DFT results

[optB86b-vdW on r2SCAN geometries] Ti2AlN (P63/mmc), Cd interstitial (Cd_i) (remark: not checked against measurements; it pushes an atom of Al off its site): dissolution energy of Cd, referenced to bulk Cd = 2.96 eV
[optB86b-vdW on r2SCAN geometries] NiSi2 (Fm-3m), Sc at the Ni position (Sc_Ni), chemical-potential range limited by precipitation of the pure elements or by vacancies forming spontaneously, without other compounds as competing phases (remark: not checked against measurements): heat of solution of bulk scandium at the Ni-rich limit = 2.79 eV, heat of solution of bulk scandium at the Si-rich limit = 1.81 eV
[RPBE on rescaled r2SCAN geometries] MoN (Pnma), fluorine trapped by the nitrogen vacancy, F coordinated by 6 Mo and 2 N, vacancy formation energy included, F from HF releasing H2, removed N referenced to elemental N (remark: not checked against measurements; the defect's cell may have distorted, which slightly raises its energy): dissolution energy neglecting zero-point vibrations = 2.90 eV, solution energy including r2SCAN zero-point energy = 2.84 eV
[PBE0-D3(BJ) on r2SCAN+rVV10 geometries] amorphous TiSi2O6 network, one Ne atom, most stable site in a single supercell, center 2.91 Å from the nearest unperturbed host atom, shortest guest–host distance d(Ne–O) = 3.11 Å (remark: not checked against measurements; a learned potential made the glass; bonds of the glass change; counted from a lower form of the glass): dissolution energy (referenced to the free gas, negative if favorable) = -0.10 eV
[r2SCAN+rVV10 on rescaled r2SCAN geometries] W2C (P-31m), fluorine trapped by the tungsten vacancy, vacancy creation plus F insertion beside 3 W and 1 C, HF dissociating to supply F and give off H2, removed W at the pure element's chemical potential (remark: not checked against measurements): dissolution energy neglecting zero-point vibrations = 2.21 eV, solution energy including r2SCAN zero-point energy = 2.16 eV
[optB86b-vdW on r2SCAN geometries] Nb2N (P-31m), Cd at the N position (Cd_N), lowest-energy inequivalent site (remark: not checked against measurements): solution energy of Cd relative to bulk Cd and N2 = 9.51 eV
[PBEsol on rescaled r2SCAN geometries] V2N (P-31m), oxygen trapped by the nitrogen vacancy, lowest-energy N site, O coordinated by 6 V, vacancy formation energy included, O referenced to O2 gas and N to the pure element (remark: not checked against measurements): dissolution energy neglecting zero-point vibrations = -0.66 eV, solution energy including r2SCAN zero-point energy = -0.61 eV
[r2SCAN+rVV10] amorphous WO3, one N2 molecule, at one cell's lowest site, centred 2.48 Å from the nearest atom of the undisturbed glass, closest contact N to W 2.66 Å (remark: not checked against measurements; a learned potential made the glass; bonds of the glass change; its cells are open ones, with large voids; counted from a lower form of the glass): dissolution energy (referenced to the free gas, negative if favorable) = -0.33 eV, zero-point correction to the dissolution energy = 0.05 eV
[optB86b-vdW on r2SCAN geometries] Nb4N3 (I4/mmm), Au on Nb's site, the lowest of the inequivalent sites, rich limits set by the pure elements or spontaneous vacancies, ignoring other compounds (remark: not checked against measurements): heat of solution of bulk gold at the Nb-rich limit = 3.70 eV, heat of solution of bulk gold at the N-rich limit = 1.69 eV
[optB86b-vdW on r2SCAN geometries] Ni2Al3 (P-3m1), Hf at the Ni position (Hf_Ni), chemical-potential range limited by precipitation of the pure elements or by vacancies forming spontaneously, without other compounds as competing phases (remark: not checked against measurements; may not be converged with the cell's size): heat of solution of bulk hafnium at the Ni-rich limit = 3.87 eV, heat of solution of bulk hafnium at the Al-rich limit = 2.32 eV
[DFT (r2SCAN)] VN (P-6m2), Ga at the N position (Ga_N) (remark: not checked against measurements): solution energy of Ga relative to bulk Ga and N2 = 9.09 eV
[r2SCAN+rVV10 on r2SCAN geometries] Ag atom inserted into amorphous SiBCN containing 8% H, charge q = -1, E_F − E_VBM = E_g/2, mean of the per-cell minimum-energy sites (remark: not checked against measurements; the glass is a bond-switching model; the guest binds to a flaw of the glass in some cells): E_sol (ref. bulk Ag) = 0.65 eV, solution energy relative to a free Ag atom = -2.52 eV